r²SCAN gives hafnium zirconium carbide (HfZr3C) (No. 221) (at the lattice parameters of HfZr3O) an electronic density of states near the Fermi level (within about 0.2 eV) of 1.036 states/eV per atom, an unscreened plasma energy averaged over polarisation directions of 4.097 eV and a bulk resistivity × MFP, directional mean of 10.88 10⁻¹⁶ Ω m².